1. monoclinic TcK₂Br₄Cl₂ (C2/m, No. 12): DFT-HSE06 theoretical band gap 2.77 eV